An O atom (bonded to 3 In and 1 Zn; 3.21 Å from the defect) at an O vacancy holding one H (charge -1; as H on metal; the missing O was bonded to 3 In and 1 Ga; nearest metals Zn at 1.4 Å, In at 1.8 Å, In at 2.3 Å, Ga at 3.0 Å and Ga at 3.5 Å) in amorphous InGaZnO4 of low density (5.53 g/cm³) was studied in r2SCAN meta-GGA (remark: such values missed their lab check; a learned potential made the glass; metals trap two of the electrons, and in HSE06 such forms are almost never as stable as charge +1; includes a lasting rearrangement of the glass), where its quadrupole coupling C_Q of ¹⁷O equals -1.77 MHz and its field-gradient asymmetry η equals 0.31.